With HSE06, we obtain for trigonal PtSn<sub>2</sub>HfS<sub>8</sub> (P3m1) (+2.4% (0001) biaxial strain) a threshold energy for strong absorption (10 per micrometer) of 2.438 eV, a reflectivity at 589 nm of 31.46 %, a refractive index at 589 nm of 3.542, an extinction coefficient k at 589 nm of 0.207, a refractive index at 193 nm of 2.496 and an extinction coefficient k at 193 nm of 1.847.
Calculations on tetragonal Ca<sub>2</sub>KCsSb<sub>2</sub> (P4mm) (in the CsKCa<sub>2</sub>Bi<sub>2</sub> lattice) with r²SCAN yield a threshold energy for strong absorption (10 per micrometer) of 2.330 eV, a reflectivity at 589 nm of 28.02 %, a refractive index at 589 nm of 3.240, an extinction coefficient k at 589 nm of 0.167, a refractive index at 193 nm of 0.907 and an extinction coefficient k at 193 nm of 1.175.
With MS2, we obtain for cubic HfO<sub>2</sub> (Pa-3) a threshold energy for strong absorption (10 per micrometer) of 5.038 eV, a reflectivity at 589 nm of 15.77 %, a refractive index at 589 nm of 2.317, an extinction coefficient k at 589 nm of 0.000, a refractive index at 193 nm of 2.139 and an extinction coefficient k at 193 nm of 1.767. When HfO2 (phase not stated) is measured, the refractive index is 1.95 (infrared).
With r²SCAN, we obtain for Ga6As3P2Sb (Cm) (+3% uniaxial strain along [001]) a threshold energy for strong absorption (10 per micrometer) of 1.539 eV, a reflectivity at 589 nm of 40.76 %, a refractive index at 193 nm of 1.184 and an extinction coefficient k at 193 nm of 2.535.
With SOGGA11, we obtain for chalcopyrite CuBSe<sub>2</sub> (-1.5% (001) biaxial strain) a threshold energy for strong absorption (10 per micrometer) of 2.394 eV, a reflectivity at 589 nm of 36.04 %, a refractive index at 589 nm of 4.002, an extinction coefficient k at 589 nm of 0.100, a refractive index at 193 nm of 2.568 and an extinction coefficient k at 193 nm of 2.183.
Calculations on monoclinic Mg<sub>3</sub>Cd<sub>5</sub>S<sub>7</sub>Te (Cm) with PBEsol yield a threshold energy for strong absorption (10 per micrometer) of 3.065 eV, a reflectivity at 589 nm of 20.95 %, a refractive index at 589 nm of 2.678, an extinction coefficient k at 589 nm of 0.147, a refractive index at 193 nm of 2.207 and an extinction coefficient k at 193 nm of 1.782.
With DD-PBE0, we obtain for orthorhombic AlAgO<sub>2</sub> (Pna2<sub>1</sub>) a threshold energy for strong absorption (10 per micrometer) of 5.335 eV, a reflectivity at 589 nm of 8.683 %, a refractive index at 589 nm of 1.835, an extinction coefficient k at 589 nm of 0.000, a refractive index at 193 nm of 2.097 and an extinction coefficient k at 193 nm of 0.363.
With r²SCAN, we obtain for triclinic Sc<sub>2</sub>Y<sub>5</sub>LaO<sub>12</sub> (P1) a threshold energy for strong absorption (10 per micrometer) of 5.431 eV, a reflectivity at 589 nm of 11.47 %, a refractive index at 589 nm of 2.024, an extinction coefficient k at 589 nm of 0.000, a refractive index at 193 nm of 2.686 and an extinction coefficient k at 193 nm of 0.835.
With PBEsol, we obtain for orthorhombic Sn<sub>2</sub>BiScCa<sub>2</sub>O<sub>9</sub> (Cmmm) a threshold energy for strong absorption (10 per micrometer) of 3.011 eV, a reflectivity at 589 nm of 19.16 %, a refractive index at 589 nm of 2.557, an extinction coefficient k at 589 nm of 0.000, a refractive index at 193 nm of 2.073 and an extinction coefficient k at 193 nm of 1.500.
Calculations on orthorhombic Al<sub>4</sub>CaBaSe<sub>4</sub>Te<sub>4</sub> (C222) with evGW0@r2SCAN yield a threshold energy for strong absorption (10 per micrometer) of 4.384 eV, a reflectivity at 589 nm of 16.86 %, a refractive index at 589 nm of 2.393, an extinction coefficient k at 589 nm of 0.000, a refractive index at 193 nm of 2.707 and an extinction coefficient k at 193 nm of 2.157.
Calculations on Kr (P63/mmc) with rev-vdW-DF2 yield a threshold energy for strong absorption (10 per micrometer) of 7.681 eV, a reflectivity at 589 nm of 3.909 %, a refractive index at 589 nm of 1.493, an extinction coefficient k at 589 nm of 0.000, a refractive index at 193 nm of 1.667 and an extinction coefficient k at 193 nm of 0.000. In the lab, Kr (solid, Fm-3m) shows a refractive index of 1.367 (at 589 nm, 67 K).
With PBEsol, we obtain for tetragonal CdKRbO<sub>2</sub> (I4mm) (-3% (001) biaxial strain) a threshold energy for strong absorption (10 per micrometer) of 2.903 eV, a reflectivity at 589 nm of 14.20 %, a refractive index at 589 nm of 2.209, an extinction coefficient k at 589 nm of 0.016, a refractive index at 193 nm of 1.357 and an extinction coefficient k at 193 nm of 0.613.
Calculations on rhombohedral VAuO<sub>3</sub> (R-3) with EV93 yield a threshold energy for strong absorption (10 per micrometer) of 1.509 eV, a reflectivity at 589 nm of 36.20 %, a refractive index at 589 nm of 3.638, an extinction coefficient k at 589 nm of 1.138, a refractive index at 193 nm of 1.936 and an extinction coefficient k at 193 nm of 1.163.
Calculations on monoclinic BiAsSb<sub>2</sub>S<sub>3</sub>Te<sub>3</sub> (Pm) (in the ScBiSb<sub>2</sub>S<sub>3</sub>Te<sub>3</sub> lattice) with r2SCAN+D3(BJ) (remark: doubtful) yield a threshold energy for strong absorption (10 per micrometer) of 1.137 eV.
With B1WC, we obtain for orthorhombic InAgTe<sub>2</sub> (Pmc2<sub>1</sub>) a threshold energy for strong absorption (10 per micrometer) of 2.231 eV, a reflectivity at 589 nm of 27.61 %, a refractive index at 589 nm of 3.158, an extinction coefficient k at 589 nm of 0.400, a refractive index at 193 nm of 1.579 and an extinction coefficient k at 193 nm of 2.244. As measured, InAgTe2 (chalcopyrite, I-42d) has a refractive index of 3.4.
With HSE06, we obtain for hexagonal SrBaNH (P6<sub>3</sub>mc) (in the BaCaNH lattice) a threshold energy for strong absorption (10 per micrometer) of 2.881 eV, a reflectivity at 589 nm of 21.50 %, a refractive index at 589 nm of 2.729, an extinction coefficient k at 589 nm of 0.015, a refractive index at 193 nm of 1.534 and an extinction coefficient k at 193 nm of 1.312.
With AM05, we obtain for orthorhombic Zr<sub>2</sub>N<sub>2</sub>Te (Immm) (+3% (001) biaxial strain) a threshold energy for strong absorption (10 per micrometer) of 2.205 eV, a reflectivity at 589 nm of 37.42 %, a refractive index at 589 nm of 4.104, an extinction coefficient k at 589 nm of 0.425, a refractive index at 193 nm of 2.019 and an extinction coefficient k at 193 nm of 1.696.
Calculations on monoclinic Bi<sub>2</sub>Ge<sub>2</sub>S<sub>7</sub> (C2/m) with LAK yield a threshold energy for strong absorption (10 per micrometer) of 1.943 eV, a reflectivity at 589 nm of 29.92 %, a refractive index at 589 nm of 3.320, an extinction coefficient k at 589 nm of 0.537, a refractive index at 193 nm of 1.690 and an extinction coefficient k at 193 nm of 1.548.
With revM06, we obtain for monoclinic SrSbO<sub>3</sub> (C2/m) (in the SrBiO<sub>3</sub> lattice) a threshold energy for strong absorption (10 per micrometer) of 4.617 eV, a reflectivity at 589 nm of 12.40 %, a refractive index at 589 nm of 2.087, an extinction coefficient k at 589 nm of 0.000, a refractive index at 193 nm of 2.576 and an extinction coefficient k at 193 nm of 0.488.
With OFR2, we obtain for C3H3BrO2 (Cmc21) (at 2 GPa) a threshold energy for strong absorption (10 per micrometer) of 2.936 eV, a reflectivity at 589 nm of 13.40 %, a refractive index at 589 nm of 2.155, an extinction coefficient k at 589 nm of 0.000, a refractive index at 193 nm of 1.435 and an extinction coefficient k at 193 nm of 0.511.
With PBEsol0, we obtain for tetragonal SnSr<sub>2</sub>O<sub>4</sub> (P4<sub>2</sub>/ncm) a threshold energy for strong absorption (10 per micrometer) of 6.138 eV, a reflectivity at 589 nm of 8.391 %, a refractive index at 589 nm of 1.816, an extinction coefficient k at 589 nm of 0.000, a refractive index at 193 nm of 2.167 and an extinction coefficient k at 193 nm of 0.208.
Calculations on rhombohedral Lu<sub>4</sub>Si<sub>3</sub>GeO<sub>14</sub> (R-3m) with PBEsol yield a threshold energy for strong absorption (10 per micrometer) of 5.552 eV, a reflectivity at 589 nm of 12.90 %, a refractive index at 589 nm of 2.121, an extinction coefficient k at 589 nm of 0.000, a refractive index at 193 nm of 2.578 and an extinction coefficient k at 193 nm of 0.696.
Calculations on hexagonal TeO<sub>3</sub> (P6<sub>3</sub>22) with HSE06 yield a threshold energy for strong absorption (10 per micrometer) of 4.161 eV, a reflectivity at 589 nm of 15.73 %, a refractive index at 589 nm of 2.313, an extinction coefficient k at 589 nm of 0.055, a refractive index at 193 nm of 2.027 and an extinction coefficient k at 193 nm of 0.429.
With BEEF-vdW, we obtain for orthorhombic CuTlThSe<sub>3</sub> (Cmcm) a threshold energy for strong absorption (10 per micrometer) of 2.450 eV, a reflectivity at 589 nm of 31.82 %, a refractive index at 589 nm of 3.586, an extinction coefficient k at 589 nm of 0.074, a refractive index at 193 nm of 1.359 and an extinction coefficient k at 193 nm of 1.877.